Calculated properties

subsurface interstitial N under the ferromagnetic Co(0001) surface, the most weakly bound atom of an adsorbed layer of 4.2 N atoms/nm² (2 per cell), with the others left on the surface, most stable site 2.15 to 4.3 Å deep; rev-vdW-DF2; height of N relative to the top atomic plane of the clean surface: -2.90 Å; N–Co nearest-neighbour distance: 1.83 Å; distance d_N–N to the nearest neighbouring N of the overlayer: 5.49 Å; q$_{Bader}$(N): -1.06 e; magnetic moment change of the slab: -3.9 μB
vanadium nitride (VN) (P-6m2, no. 187), point defect Li$_\text{i}$; r2SCAN meta-GGA; Li Bader charge: 0.75 e; μ(Li): 0 μB; relaxation volume: 6.3 Å^3; minimum Li-N distance: 1.66 Å; minimum Li-V distance: 2.13 Å
non-crystalline ZnSnO$_3$, reaction Zn-O + NH3 → Zn-NH2 + H-O of one molecule with one Zn-O bond, at one 2.01 Å bond picked for a low transition state, with the attacked Zn bonded to 4 O, and the leaving O to 2 Sn and 1 Zn at angles of 98° and 132° to the bond, with the molecule beside it, before it reacts; r²SCAN+rVV10 (remark: a learned potential made the glass; other bonds change too); attacked-Zn Bader charge: 1.30 e; leaving O Bader charge: -1.29 e; partial charge (Bader) on the molecule's N: -1.31 e; Bader charge on the transferred H atom: 0.47 e
adsorbate-free Rh(111), W atom (in Cl2OW; bonded to O and 2 Cl, and to 2 Rh of the surface) of reacted WOCl4 (split into Cl2OW (on Rh) and 2 × Cl (on Rh)), coverage 1.01 per nm²; RPBE ΔSCF on r²SCAN+rVV10 geometries (remark: its lab check passed, but had no case like this; its calibration, in a metal, may not carry over; other products may be lower; less sure for a transition metal in a compound); BE(W 4f7/2) relative to the Fermi edge with single-line experimental calibration: 32.74 eV
reaction in which H$_2$O$_2$ in water oxidizes the germanium–silicon bond of the SiGe model cluster GeH$_2$(SiH$_3$)-SiH$_3$, 1 further explicit water, etchant at 1 mol/L, multistep oxidation; DLPNO-CCSD(T)/CBS//B3LYP-D4 plus ωB97M-V/SMD solvation (remark: this method missed its lab check; the change with temperature is unreliable; ωB97M-V's barriers for Ge and SiGe are far above those from measured etch rates); log10 of the per-bond transition state theory rate in s⁻¹ at 80 °C in 1 M etchant: -11.0
gaseous Co(CO)(NO)(NCMe)⁻, doublet, rearranged, anion of: (acetonitrile)(carbonyl)(nitrosyl)cobalt; ωB97X-D3(BJ); ZPE correction: 1.659 eV
low-density amorphous InGaZnO$_4$ (5.53 g/cm³), O atom (neighbours Ga at 2.01 Å (which has 4 O), In at 2.08 Å (3 O), In at 2.16 Å (5 O), In at 2.16 Å (5 O); 4.01 Å from the defect) at an O vacancy holding one H (charge 0; as H on metal; the missing O was bonded to 2 In, 1 Ga and 1 Zn; nearest metals Ga at 1.8 Å, In at 2.0 Å, In at 2.5 Å, Zn at 2.6 Å and In at 3.2 Å); r2SCAN meta-GGA (remark: not checked against measurements; a learned potential made the glass; this form is never the stable one in HSE06); one-third of the trace of the ¹⁷O hyperfine tensor: -63.7 MHz; ¹⁷O hyperfine principal value (smallest in magnitude): -49.6 MHz; ¹⁷O HFC tensor principal value of intermediate magnitude: -49.8 MHz; principal ¹⁷O hyperfine coupling constant of largest magnitude: -91.7 MHz
hydroxylated α-Al$_2$O$_3$(0001) surface with 15.3 bridging OH groups per nm², surface O atom (bonded to H and 2 Al, and to W of the adsorbate; donating 2 H bonds to O; 0.1 Å below the adsorbate-free surface's top heavy atom; one of 2 alike) beside the adsorbed product of the step O-WCl4* + H2O → O-WCl3(OH)* + HCl (earlier: WCl5 binds at O-H and loses Cl as HCl), coverage 0.73 per nm²; HSE06 ΔSCF on r²SCAN+rVV10 geometries (remark: its lab check passed, but had no case like this; the product may have lower forms); O 1s binding energy (referenced to the vacuum level of the adsorbate-free surface, calibrated to one measured line): 535.88 eV; ΔBE(O 1s) vs. the substrate peak: 1.72 eV
gas-phase dissociation GaMe2(hmds) → GaMe(hmds) + CH3, hmds: bis(trimethylsilyl)amido; r²SCAN-D4//ωB97X-D3(BJ) (remark: not checked against measurements); bond cleavage energy at 0 K: 2.95 eV
amorphous In-Zn mixed oxide with a molar In-to-Zn ratio of 1:1, O atom (bonded to 3 In and 1 Zn; 3.27 Å from the defect) at an O vacancy with one H 3.4 Å away (charge -1; as H on metal; the missing O was bonded to 3 In and 1 Zn; the metals nearest to the vacant site are Zn at 1.6 Å, In at 1.9 Å, In at 1.9 Å, In at 2.8 Å and In at 3.4 Å); r2SCAN meta-GGA (remark: such values missed their lab check; a learned potential made the glass; it may ionize in a larger cell; metals trap two of the electrons, and in HSE06 such forms are almost never as stable as charge +1); ¹⁷O quadrupolar coupling constant C_Q: 2.80 MHz; asymmetry parameter of the nuclear quadrupole interaction: 0.40
gas-phase dissociation WOCl$_4$(thf) → WCl$_4$(thf) + O, thf: tetrahydrofuran; B2GP-PLYP-D3(BJ)//ωB97X-D3(BJ) (remark: not checked against measurements); bond cleavage energy at 0 K: 6.27 eV
pentatitanium trisilicide (Ti$_5$Si$_3$) (P6$_3$/mcm, no. 193), bound C–vacancy pair, with the vacancy on the Si site,, C next to 6 Ti, including the vacancy's formation, C taken from diamond, removed Si referred to the pure element; r²SCAN+rVV10 on rescaled r²SCAN geometries (remark: not checked against measurements); E$_{sol}$ (no ZPE): 1.86 eV
zinc-blende BP (F-43m), interstitial Cr, neutral; HSE06 (partly with r²SCAN force constants) + T-matrix (remark: not checked against measurements; from a small supercell, whose images affect the defect strongly); lowest resonant phonon-scattering frequency, sharp or broad, from the scattering phase shifts: 7.5 THz
non-crystalline Hf$_2$Si$_2$O$_5$N$_2$, reaction Si-N + H2 → Si-H + H-N of one molecule with one Si-N bond, at one 1.68 Å bond picked as typical, with the attacked Si bonded to 2 O and 2 N, and the leaving N to 2 Si and 1 Hf at angles of 126° and 134° to the bond; r²SCAN+rVV10 (remark: a learned potential made the glass; the attacked bond doesn't fully break); calculated Γ-point band gap of the product supercell: 3.68 eV
c-silicon, nearest-neighbor Zn$_\text{Si}$–F$_\text{i}$ pair, in its lowest form at each charge; HSE06 hybrid DFT (remark: it may have changed its form); change in defect formation energy at -2% biaxial strain in the (001) plane, most favorable orientation, charge state -1, Fermi level at the VBM: 117 meV
amorphous mixed oxide of indium, gallium and zinc in the atomic proportions 3:2:1, O atom (of a hydroxyl; neighbours Ga at 2.04 Å (which has 5 O), In at 2.23 Å (6 O), In at 2.32 Å (6 O); H at 0.969 Å; 0.97 Å from the defect) at interstitial H (charge -1; as a hydroxyl; nearest metals Ga at 2.5 Å, In at 2.7 Å, In at 2.9 Å, In at 2.9 Å and In at 3.0 Å); LAK ΔSCF on r²SCAN geometries (remark: a learned potential made the glass; it may ionize in a larger cell; metals trap two of the electrons, and in HSE06 such forms are almost never as stable as charge +1; includes a lasting rearrangement of the glass; without the cell's charged background, about 0.2 eV higher per unit of positive charge); O 1s XPS binding energy shift vs. the mean over O atoms in the defect-free film: 1.88 eV
bixbyite In2O3 (Ia-3), Sn on In's site next to Zn on In's site, charge 0, on the In site with 6 O at 2.13 to 2.23 Å and the In site with 6 O at 2.18 Å, atom: Zn with 6 O at 2.05 to 2.41 Å, part of the defect; r2SCAN meta-GGA; ground-state Bader charge of Zn: 1.36 e
Ti occupying Al sites at the coincidence-lattice interface of RuAl(110) against N-terminated TiN(111), one solute atom per 1.64 nm², matched at 13:21 surface cells, rotated by 11.3°, TiN strained by 1.7% and -1.2%; r2SCAN meta-GGA (remark: this method missed its lab check; an idealized interface, with no sites tried inside the TiN; the host has moments that may be an artifact; may not be fully relaxed); solute-induced change in the work of separation per solute atom in the Rice-Wang model, solute on the RuAl side after fracture (negative = embrittling): 0.75 eV; change in work of separation per unit area, solute on the RuAl fracture surface: 0.07 J/m2
hydrogen transfer to the surface (W(CH$_3$)$_6$* → W(CH$_2$)(CH$_3$)$_5$* + H*) on tetragonal WSi$_2$(112) with Si termination and an initial H adatom density of 7.2 nm⁻², 1.24 nm² cell; RPBE//rev-vdW-DF2 (remark: only an estimate, as no saddle converged; the clean surface's value is doubtful); E$_{TS}$(covered) − E$_{TS}$(clean), both relative to the gas phase: -0.04 eV
Si_2O≡Si dangling bond near the Si(001)/HfSiO$_4$ interface, 0.7 Å into the Si from interface 1, the upper (001) face of Si against HfSiO4, total charge 0, reaction: Si• + H2O → Si-OH + H; r²SCAN+rVV10 (remark: one path at one site in one model; the released atom ends up bonded, not free; not checked against measurements); energy change from the isolated neutral dangling bond and gaseous H$_2$O to the final state: -1.00 eV
amorphous mixed oxide of indium, gallium and zinc in the atomic proportions 5:1:3, O atom (bonded to 1 In, 1 Ga and 2 Zn; 4.00 Å from the defect) at interstitial H (charge -1; as a hydroxyl; nearest metals In at 2.5 Å, In at 2.6 Å, In at 2.6 Å, Ga at 2.7 Å and Zn at 3.0 Å); LAK on r²SCAN geometries (remark: such values missed their lab check; a learned potential made the glass; it may ionize in a larger cell; metals trap two of the electrons, and in HSE06 such forms are almost never as stable as charge +1); ¹⁷O quadrupolar coupling constant C_Q: -2.53 MHz
hexagonal 4H-SiC(0001) with one OH per top-layer Si, ordered monolayer of the aminosilane C14H16F17NSi (O-H* + R-SiMe2(NMe2) → O-SiMe2R* + HNMe2, R = 1H,1H,2H,2H-perfluorodecyl), 3.05 molecules per nm², 1 per cell; r²SCAN+rVV10 on rev-vdW-DF2 geometries (remark: this kind of calculation missed its lab check; on the hexagonally stacked one of this polytype's two terraces; such changes were mostly too negative; the uncoated slab has two close forms, which differ in work function; the reference surface relaxed to a lower form); coating-induced vacuum level shift without band bending: 1.00 eV
CH$_3$C(CH$_2$)OH/Ir(100); rev-vdW-DF2; d(C_ads–Ir_surf), shortest: 2.11 Å; d(O_ads–Ir_surf), shortest: 2.27 Å; max. C-C bond length (adsorbate): 1.51 Å; adsorbate C–O bond length: 1.48 Å
thermal ALD of TiSi2 on Si-terminated C49-TiSi2(021) (axes a < c < b) from Ti(CH3)2Cp2, then SiH3N(CH3)2, doses: 10 Pa for 2 s then 100 Pa for 10 s, with 5 s purges; a mean-field microkinetic model on RPBE//rev-vdW-DF2 (worse than guessing on published processes) (remark: this model missed its lab check; the model has no sink for the precursor's carbon, so any that stays limits growth; no growth of TiSi2; that may be false, as this functional puts deposition too far uphill); net Si growth per cycle at 400 °C: 0.024 atoms/nm²; net Ti growth per cycle at 400 °C: 0.00 atoms/nm²